Task: estimate the r²SCAN result for La3RuPt in P2_1/c, monoclinic.
Answer: volume 28.3 Å³ per atom

Task: estimate the r²SCAN+rVV10 result for In3NpBr7 in Cm, monoclinic.
Answer: formation energy -1.11 eV per atom

Task: estimate the r²SCAN result for NdCo2As2 in I4/mmm, tetragonal.
Answer: site moments without 4f moments (Co) 0.98 μB

Task: estimate the r²SCAN shifted to the HSE06 gap result for BaZr(PO4)2 in P-3m1.
Answer: onset of direct absorption at 1 per μm 5.76 eV, computed onset above band gap 0.08 eV, onset of direct absorption at 10 per μm 6.24 eV, direct absorption at 589 nm 0.00 per μm and efficiency of an ideal solar cell 0.5 μm thick by direct absorption 0.0 %